Computed values

r2SCAN predicts that Co3FeS4 in P-43m has an enthalpy of formation of -0.44 eV atom⁻¹. r2SCAN predicts that Y6RhS5 in C2/m has an enthalpy of formation of -2.03 eV atom⁻¹. r2SCAN gives DyIr3B2 in P6/mmm an enthalpy of formation of -0.77 eV atom⁻¹. r2SCAN predicts that La3NiPd3 in Imm2 has an enthalpy of formation of -0.70 eV atom⁻¹. r2SCAN predicts that PbYbF5 in C2/c has an enthalpy of formation of -3.47 eV atom⁻¹. r2SCAN gives Y2Pt3 in C2/m an enthalpy of formation of -1.27 eV atom⁻¹. r2SCAN+U+rVV10 gives NaAg2CuCl5 in Cmc21 an enthalpy of formation of -0.89 eV atom⁻¹. r2SCAN gives ordered Hf0.25Zr0.75Co2 in R3m an enthalpy of formation of -0.23 eV atom⁻¹. r2SCAN predicts that CePdAl in P-62m has an enthalpy of formation of -0.81 eV atom⁻¹. r2SCAN predicts that ordered Rb0.5K1.5SO4 in P-3m1 has an enthalpy of formation of -2.00 eV atom⁻¹. r2SCAN gives RbFeRhAs2 in I-4m2 an enthalpy of formation of -0.50 eV atom⁻¹. r2SCAN+U predicts that Na6MnO4 in P63mc has an enthalpy of formation of -1.53 eV atom⁻¹. r2SCAN gives SrZnIO6 in P312 an enthalpy of formation of -1.27 eV atom⁻¹. r2SCAN gives MnRu in Pnma an enthalpy of formation of -0.07 eV atom⁻¹. r2SCAN gives Nb5VSb2 in P-4m2 an enthalpy of formation of -0.32 eV atom⁻¹. r2SCAN+rVV10 gives C8H14O12Zn in P-1 an enthalpy of formation of -0.87 eV atom⁻¹.